DFT results

PBEsol run on AgCa2N (Cmcm) finished: bulk modulus B0 = 56 GPa
PBEsol run on (103) AlOs4Si3 surface (P4/mmm) finished: surface formation energy = 2.5 J/m2
r²SCAN run on Re3BaN6 (P-62m) finished: computed energy band gap = 0.0 eV
HSE06 run on HgSr2S3 (I4/mmm) finished: computed lowest direct bandgap = 1.59 eV
r2SCAN, of the electrons alone, at long wavelengths run on CaHfB2O6 (R-3) finished: n_max − n_min = 0.124, index of refraction = 1.790
r²SCAN run on (110) ZnBe4SiC4 surface (P-4m2) finished: WF = 4.6 eV
r²SCAN run on Li3BO (R-3m) finished: net magnetic moment μ = 0.0 μB per atom
r²SCAN run on Rh2GaScO6 (R3) finished: formation energy = -1.9 eV per atom
r²SCAN run on (101) AuAg2Ge2Si3P6 surface (Cm) finished: surface formation energy = 0.7 J/m2
r²SCAN run on full-Heusler Fe2TiGe (Fm-3m) finished: mass per unit volume = 8.19 g cm⁻³, energy above the lowest-energy combination of other phases = 97 meV atom⁻¹, cohesion energy = 4.76 eV per atom
r2SCANh run on NbSrO2N (Ima2) finished: formation energy = -2.5 eV per atom
r2SCAN, for the best-conducting or the mean polarisation run on AlGa2Sc (P4/mmm) (remark: above a zero of ε1 at 1.13 eV that is too damped to count) finished: lowest plasmon energy (best-conducting or mean polarization) = 14.98 eV
HSE06+D3 run on VCu2Te2 (P-3m1) finished: maximum atomic magnetic moment μ_max = 2.67 μB, Js = 0.00 T, energy by which FM order is favored over the best competing order = -9 meV per magnetic atom
Boltzmann equation in PET-OMat, on a structure that the potential relaxed and DFT didn't run on PtCuO2 (Pmna), temperature: 300, grain: 50 finished: orientationally averaged lattice thermal conductivity κ_lat with grain-boundary scattering (d = 50 nm, T = 300 K, ML potential, BTE) = 9.83 W m-1 K-1
r²SCAN run on PdP (P63/mmc) finished: mass per unit volume = 7.28 g cm⁻³, energy above the lowest-energy combination of other phases = 236 meV atom⁻¹, electronic DOS g(EF) = 0.42 per eV per atom
r2SCAN+rVV10 run on CdAg2P8 (P2_1/c) finished: formation energy = -0.1 eV per atom